DFT results

Calculations on NiAs-type PdTe (-1.2% uniaxial strain along [1-100]) with HSE06 yield a density of states N(E) averaged over approximately E_F ± 0.2 eV of 0.388 states/eV per atom, an average band velocity magnitude at E_F of 6.806 10⁵ m/s, an E_strained − E_unstrained of 0.224 meV/atom and a uniaxial normal stress (compression negative) of -0.423 GPa. Calculations on TiV5 (space group P-3m1) with PBEsol yield a density of states N(E) averaged over approximately E_F ± 0.2 eV of 1.734 states/eV per atom, a VRH shear modulus G of 22.83 GPa, a polycrystalline Young's modulus (Hill) of 65.67 GPa, a C11 of 206.0 GPa, a C12 of 176.3 GPa and a C13 of 151.9 GPa. Calculations on Hf3Se (space group Cmcm) with HSE06 yield a density of states N(E) averaged over approximately E_F ± 0.2 eV of 0.419 states/eV per atom. With PBEsol, we obtain for MoPAs (space group Cmc2_1) a density of states N(E) averaged over approximately E_F ± 0.2 eV of 0.173 states/eV per atom. With HSEsol, we obtain for PdNi2Ga (space group P4/mmm) (+1.6% biaxial strain in the (110) plane) a density of states N(E) averaged over approximately E_F ± 0.2 eV of 0.243 states/eV per atom, a degree of spin polarisation around E_F of -0.18 %, a maximum atom-resolved spin moment of 0.752 μ_B, an E_strained − E_unstrained of 6.150 meV/atom and a mean in-plane normal stress in the tension-positive convention of 5.154 GPa. With LDA, we obtain for CaF2-type CoSi2 (-3% uniaxial strain along [111], other dimensions held) a density of states N(E) averaged over approximately E_F ± 0.2 eV of 0.325 states/eV per atom, an average band velocity magnitude at E_F of 7.637 10⁵ m/s, an E_strained − E_unstrained of 12.51 meV/atom and a uniaxial normal stress (compression negative) of -11.04 GPa. With PBEsol, we obtain for MoCu (space group Pmmn) (on the lattice of TaCu) a density of states N(E) averaged over approximately E_F ± 0.2 eV of 0.826 states/eV per atom, an average band velocity magnitude at E_F of 3.285 10⁵ m/s, an orientationally averaged unscreened plasma frequency of 4.728 eV and a direction-averaged ρλ of 9.293 10⁻¹⁶ Ω m². Calculations on ZrTiNiSi3 (space group Amm2) with PBEsol yield a density of states N(E) averaged over approximately E_F ± 0.2 eV of 0.757 states/eV per atom, a VRH shear modulus G of 53.63 GPa, a polycrystalline Young's modulus (Hill) of 142.7 GPa, a ν_H of 0.330, a speed of sound (longitudinal, polycrystalline) of 6.329 km s⁻¹ and a polycrystalline transverse sound velocity of 3.185 km s⁻¹.